Formula, System, Theory, Remark, Result
amorphous InGaZnO4 (cooled at 270 K/ps), "O atom (bonded to 2 In and 2 Zn; 2.54 Å from the defect) at an O vacancy (charge 0; the missing O was bonded to 2 In, 1 Ga and 1 Zn; nearest metals Ga at 1.5 Å, Zn at 2.2 Å, In at 2.3 Å, In at 2.8 Å and Ga at 3.3 Å)", HSE06 on r2SCAN geometries, such values missed their lab check; a learned potential made the glass, quadrupole coupling C_Q of ¹⁷O 5.03 MHz
a-In–Ga–Zn–O with cation ratio In:Ga:Zn = 1:1:2, "O atom (bonded to 1 In and 3 Zn; 3.31 Å from the defect) at an O vacancy holding one H (charge -1; as H on metal; the missing O was bonded to 1 In, 1 Ga and 2 Zn; nearest metals Zn at 2.1 Å, In at 2.3 Å, Zn at 2.3 Å, Ga at 2.5 Å and Ga at 3.4 Å)", LAK on r2SCAN geometries, "such values missed their lab check; a learned potential made the glass; metals trap two of the electrons, and in HSE06 such forms are almost never as stable as charge +1; includes a lasting rearrangement of the glass", quadrupole coupling C_Q of ¹⁷O 2.94 MHz
a-In–Ga–Zn–O with cation ratio In:Ga:Zn = 1:3:2, "O atom (bonded to 1 In, 2 Ga and 1 Zn; 3.75 Å from the defect) at interstitial H (charge +1; as a hydroxyl; nearest metals Zn at 2.4 Å, Zn at 2.5 Å, Ga at 2.6 Å, Zn at 2.7 Å and In at 2.7 Å)", HSE06 on r2SCAN geometries, such values missed their lab check; a learned potential made the glass, quadrupole coupling C_Q of ¹⁷O -1.74 MHz
amorphous In-Ga-Zn oxide (In:Ga:Zn = 2:1:1), "O atom (bonded to 3 In and 1 Zn; 3.05 Å from the defect) at interstitial H (charge +1; as a hydroxyl; nearest metals Zn at 2.5 Å, In at 2.6 Å, In at 2.7 Å, In at 2.9 Å and In at 3.2 Å)", r2SCAN meta-GGA, such values missed their lab check; a learned potential made the glass, quadrupole coupling C_Q of ¹⁷O -2.28 MHz; field-gradient asymmetry η 0.58